First-principles data

Crystal; Case; Functional; Remark; Result
diamond-structure Si (Fd-3m) in which Ga replaces 1.85% of the atoms (N_Ga = 9.2×10²⁰ cm⁻³); regularly spaced neutral dopants, constrained to the pristine r2SCAN cell, no SO coupling; LAK on r2SCAN geometries; not checked against measurements; "doped-to-undoped band velocity ratio at the Fermi surface, corrected for supercell band folding 0.98; spectral weight of the unfolded band at the Fermi surface 85 %; fraction of the band's weight on gallium at the Fermi surface 9.0 %; pre-doping band weight on the replaced atom at E_F 1.9 %"
In2O3 (cubic, Ia-3) with 6.25% Sn occupancy of the In sublattice (1.9×10²¹ cm⁻³); uncharged dopants in a regular array, each next to 6 oxygen atoms, r2SCAN lattice as before doping, point symmetry -3 at the dopant, SOC ignored; DFT-r2SCAN; "not checked against measurements; another form is close in energy, and other methods may prefer it"; "doped-to-undoped band velocity ratio at the Fermi surface, corrected for supercell band folding 1; spectral weight of the unfolded band at the Fermi surface 98 %; fraction of the band's weight on tin at the Fermi surface 4.0 %; pre-doping band weight on the replaced atom at E_F 3.5 %"
Ta-substituted R3m InGaZnO4 (In-site fraction 6.25%, dopant density 7.7×10²⁰ cm⁻³); crystalline, separate Ga and Zn layers, periodic dopants (q = 0), undoped r2SCAN cell, w/o SOC; TASK on r2SCAN geometries; "not checked against measurements; the mass is rough, as the band is strongly mixed"; doped-to-undoped band velocity ratio at the Fermi surface, corrected for supercell band folding 0.84
In-doped SiGe (F-43m, 3.7×10²⁰ cm⁻³, 1.56% of Si sites substituted); ordered alloy, periodic dopants in charge state q = 0, undoped lattice parameters from r2SCAN, w/o SOC; TASK on r2SCAN geometries; not checked against measurements; "doped-to-undoped band velocity ratio at the Fermi surface, corrected for supercell band folding 0.93; spectral weight of the unfolded band at the Fermi surface 81 %; fraction of the band's weight on indium at the Fermi surface 5.1 %; pre-doping band weight on the replaced atom at E_F 0.6 %"
β-Ga2O3 (C2/m) with Mo on 4.17% of the Ga sites (1.6×10²¹ cm⁻³); periodic array of neutral dopants, site beside 6 O, at the undoped r2SCAN lattice, no spin-orbit coupling; HSE06 on r2SCAN geometries; not checked against measurements; "conduction electron group velocity as a fraction of the undoped band's at the filling level for one electron per dopant atom, corrected for folding by the dopant superlattice 0.98; spectral weight retained by the unfolded CB at the energy that one electron per dopant would fill it to 97 %; relative Mo weight in conduction-band states at the one-electron-per-dopant filling level 0.6 %; fraction of the conduction band on the replaced host atom prior to doping, at the filling level for one electron per dopant 2.1 %"
Nb-doped 2H-WS2 (P63/mmc) with 3.12% of W sites substituted (5.7×10²⁰ cm⁻³); ordered uncharged dopants in a bulk layered crystal, r2SCAN+rVV10-optimized lattice of the undoped material, spin-orbit effects ignored; r2SCAN on r2SCAN+rVV10 geometries; not checked against measurements; "doped-to-undoped band velocity ratio at the Fermi surface, corrected for supercell band folding 0.98; spectral weight of the unfolded band at the Fermi surface 86 %; fraction of the band's weight on niobium at the Fermi surface 5.7 %; pre-doping band weight on the replaced atom at E_F 2.1 %"
Ga-doped SiGe (F-43m, 2.2×10²⁰ cm⁻³, 0.926% of Ge sites substituted); ordered alloy, periodic dopants in charge state q = 0, undoped lattice parameters from r2SCAN, w/o SOC; TASK on r2SCAN geometries; not checked against measurements; "doped-to-undoped band velocity ratio at the Fermi surface, corrected for supercell band folding 0.99; spectral weight of the unfolded band at the Fermi surface 95 %; fraction of the band's weight on gallium at the Fermi surface 1.8 %; pre-doping band weight on the replaced atom at E_F 0.6 %"
InGaZnO4 (R3m) with Ce on 25% of the In sites (3.1×10²¹ cm⁻³); crystal with Ga and Zn in separate layers, periodic array of neutral dopants, at the undoped r2SCAN lattice, no spin-orbit coupling; DFT-r2SCAN; "not checked against measurements; dopant states pin the Fermi level, so the carrier count is an estimate"; "band velocity relative to the undoped band's (corrected for the array's band folding, conduction band, at the level that 0.5 electrons per dopant would reach) 1.01; spectral weight kept by the unfolded band (conduction band, at the level that 0.5 electrons per dopant would reach) 88 %; share of the band on Ce (conduction band, at the level that 0.5 electrons per dopant would reach) 2.9 %; share of the band on the replaced atom before doping (conduction band, at the level that 0.5 electrons per dopant would reach) 6.2 %"
InGaZnO4 (R3m) with Tl on 6.25% of the In sites (7.7×10²⁰ cm⁻³); crystal with Ga and Zn in separate layers, periodic array of neutral dopants, at the undoped r2SCAN lattice, no spin-orbit coupling; DFT-r2SCAN; not checked against measurements; "conduction electron group velocity as a fraction of the undoped band's at the filling level for one electron per dopant atom, corrected for folding by the dopant superlattice 0.94; spectral weight retained by the unfolded CB at the energy that one electron per dopant would fill it to 92 %; relative Tl weight in conduction-band states at the one-electron-per-dopant filling level 8.9 %; fraction of the conduction band on the replaced host atom prior to doping, at the filling level for one electron per dopant 1.8 %"
Si-doped InAs (F-43m, 2.8×10²⁰ cm⁻³, 1.56% of As sites substituted); ordered neutral dopants, r2SCAN+rVV10 lattice parameters of the pristine host, spin-orbit coupling neglected; DFT-r2SCAN; not checked against measurements; "doped-to-undoped band velocity ratio at the Fermi surface, corrected for supercell band folding 0.97; spectral weight of the unfolded band at the Fermi surface 91 %; fraction of the band's weight on silicon at the Fermi surface 3.3 %; pre-doping band weight on the replaced atom at E_F 1.2 %"
Be-doped GaAs (F-43m, 3.4×10²⁰ cm⁻³, 1.56% of Ga sites substituted); regularly spaced neutral dopants, constrained to the pristine r2SCAN cell, no SO coupling; TASK on r2SCAN geometries; not checked against measurements; "doped-to-undoped band velocity ratio at the Fermi surface, corrected for supercell band folding 0.99; spectral weight of the unfolded band at the Fermi surface 99 %; fraction of the band's weight on beryllium at the Fermi surface 0.3 %; pre-doping band weight on the replaced atom at E_F 0.4 %"
B-substituted SiGe (F-43m, Si-site dopant fraction 6.25%, dopant concentration 1.5×10²¹ cm⁻³); ordered alloy, periodic dopants in charge state q = 0, undoped lattice parameters from r2SCAN, w/o SOC; DFT-r2SCAN; not checked against measurements; "doped-to-undoped band velocity ratio at the Fermi surface, corrected for supercell band folding 1; spectral weight of the unfolded band at the Fermi surface 99 %; fraction of the band's weight on boron at the Fermi surface 3.4 %; pre-doping band weight on the replaced atom at E_F 2.5 %"
2H-MoSe2 (P63/mmc) with Ta on 12.5% of the Mo sites (2.0×10²¹ cm⁻³); bulk layered crystal, periodic array of neutral dopants, at the undoped r2SCAN+rVV10 lattice, no spin-orbit coupling; TASK on r2SCAN+rVV10 geometries; not checked against measurements; "doped-to-undoped band velocity ratio at the Fermi surface, corrected for supercell band folding 1.03; spectral weight of the unfolded band at the Fermi surface 83 %; fraction of the band's weight on tantalum at the Fermi surface 6.7 %; pre-doping band weight on the replaced atom at E_F 9.5 %"
4H-SiC (P63mc) with P on 2.78% of the Si sites (1.3×10²¹ cm⁻³); periodic array of neutral dopants, site beside 4 C (quasi-cubic), at the undoped r2SCAN lattice, site symmetry 3m, no spin-orbit coupling; LAK on r2SCAN geometries; "not checked against measurements; another form is close in energy, and other methods may prefer it"; "doped-to-undoped band velocity ratio at the Fermi surface, corrected for supercell band folding 0.98; spectral weight of the unfolded band at the Fermi surface 93 %; fraction of the band's weight on phosphorus at the Fermi surface 5.8 %; pre-doping band weight on the replaced atom at E_F 1.9 %"
Si-doped β-Ga2O3 (C2/m, 1.67% of Ga sites substituted, 6.3×10²⁰ cm⁻³); dopants: neutral and periodic, site neighbors: 4 O, lattice: undoped r2SCAN, SOC: off; DFT-r2SCAN; not checked against measurements; "doped-to-undoped band velocity ratio at the Fermi surface, corrected for supercell band folding 0.99; spectral weight of the unfolded band at the Fermi surface 99 %; fraction of the band's weight on silicon at the Fermi surface 0.3 %; pre-doping band weight on the replaced atom at E_F 0.8 %"
GaAs (F-43m) with Zn on 1.56% of the Ga sites (3.4×10²⁰ cm⁻³); periodic array of neutral dopants, at the undoped r2SCAN lattice, no spin-orbit coupling; DFT-r2SCAN; not checked against measurements; "doped-to-undoped band velocity ratio at the Fermi surface, corrected for supercell band folding 0.98; spectral weight of the unfolded band at the Fermi surface 95 %; fraction of the band's weight on zinc at the Fermi surface 1.5 %; pre-doping band weight on the replaced atom at E_F 0.4 %"
4H-SiC (P63mc) with Ge on 2.08% of the Si sites (1.0×10²¹ cm⁻³); periodic array of neutral dopants, site beside 4 C (hexagonal), at the undoped r2SCAN lattice, site symmetry 3m, no spin-orbit coupling; LAK on r2SCAN geometries; "not checked against measurements; another form is close in energy, and other methods may prefer it"; "conduction electron group velocity as a fraction of the undoped band's at the filling level for one electron per dopant atom, corrected for folding by the dopant superlattice 1; spectral weight retained by the unfolded CB at the energy that one electron per dopant would fill it to 99 %; relative Ge weight in conduction-band states at the one-electron-per-dopant filling level 1.0 %; fraction of the conduction band on the replaced host atom prior to doping, at the filling level for one electron per dopant 1.6 %"
In2O3 (cubic, Ia-3) with 6.25% Lu occupancy of the In sublattice (1.9×10²¹ cm⁻³); uncharged dopants in a regular array, each next to 6 oxygen atoms, r2SCAN lattice as before doping, point symmetry 2 at the dopant, SOC ignored; LAK on r2SCAN geometries; "not checked against measurements; another form is close in energy, and other methods may prefer it"; "conduction electron group velocity as a fraction of the undoped band's at the filling level for one electron per dopant atom, corrected for folding by the dopant superlattice 0.99; spectral weight retained by the unfolded CB at the energy that one electron per dopant would fill it to 97 %; relative Lu weight in conduction-band states at the one-electron-per-dopant filling level 1.4 %; fraction of the conduction band on the replaced host atom prior to doping, at the filling level for one electron per dopant 3.4 %"
3C-SiC (F-43m) containing 1.5×10²¹ cm⁻³ of substitutional Sn_Si (3.12% of the Si sublattice); regularly spaced neutral dopants, constrained to the pristine r2SCAN cell, no SO coupling; LAK on r2SCAN geometries; not checked against measurements; "conduction electron group velocity as a fraction of the undoped band's at the filling level for one electron per dopant atom, corrected for folding by the dopant superlattice 0.99; spectral weight retained by the unfolded CB at the energy that one electron per dopant would fill it to 97 %; relative Sn weight in conduction-band states at the one-electron-per-dopant filling level 3.3 %; fraction of the conduction band on the replaced host atom prior to doping, at the filling level for one electron per dopant 2.3 %"
Sb-doped SiGe (F-43m, 3.7×10²⁰ cm⁻³, 1.56% of Si sites substituted); ordered alloy, periodic dopants in charge state q = 0, undoped lattice parameters from r2SCAN, w/o SOC; LAK on r2SCAN geometries; not checked against measurements; "doped-to-undoped band velocity ratio at the Fermi surface, corrected for supercell band folding 0.99; spectral weight of the unfolded band at the Fermi surface 96 %; fraction of the band's weight on antimony at the Fermi surface 3.8 %; pre-doping band weight on the replaced atom at E_F 0.7 %"
2H-WSe2 (P63/mmc) with V on 2% of the W sites (3.2×10²⁰ cm⁻³); bulk layered crystal, periodic array of neutral dopants, at the undoped r2SCAN+rVV10 lattice, no spin-orbit coupling; TASK on r2SCAN+rVV10 geometries; not checked against measurements; "doped-to-undoped band velocity ratio at the Fermi surface, corrected for supercell band folding 0.94; spectral weight of the unfolded band at the Fermi surface 73 %; fraction of the band's weight on vanadium at the Fermi surface 12 %; pre-doping band weight on the replaced atom at E_F 1.4 %"
Sn-doped GaAs (F-43m, 8.1×10²⁰ cm⁻³, 3.7% of Ga sites substituted); regularly spaced neutral dopants, constrained to the pristine r2SCAN cell, no SO coupling; LAK on r2SCAN geometries; not checked against measurements; "doped-to-undoped band velocity ratio at the Fermi surface, corrected for supercell band folding 0.98; spectral weight of the unfolded band at the Fermi surface 90 %; fraction of the band's weight on tin at the Fermi surface 9.1 %; pre-doping band weight on the replaced atom at E_F 2.3 %"
InGaZnO4 (R3m) containing 1.4×10²¹ cm⁻³ of Hf_Ga defects (11.1% of Ga sites); crystalline, separate Ga and Zn layers, periodic dopants (q = 0), undoped r2SCAN cell, w/o SOC; LAK on r2SCAN geometries; not checked against measurements; "doped-to-undoped band velocity ratio at the Fermi surface, corrected for supercell band folding 0.99; spectral weight of the unfolded band at the Fermi surface 98 %; fraction of the band's weight on hafnium at the Fermi surface 1.1 %; pre-doping band weight on the replaced atom at E_F 1.9 %"
ZnO (P63mc) with Mo on 2.78% of the Zn sites (1.2×10²¹ cm⁻³); periodic array of neutral dopants, at the undoped r2SCAN lattice, site symmetry 3m, no spin-orbit coupling; LAK on r2SCAN geometries; not checked against measurements; "doped-to-undoped band velocity ratio at the Fermi surface, corrected for supercell band folding 0.93; spectral weight of the unfolded band at the Fermi surface 91 %; fraction of the band's weight on molybdenum at the Fermi surface 4.3 %; pre-doping band weight on the replaced atom at E_F 1.2 %"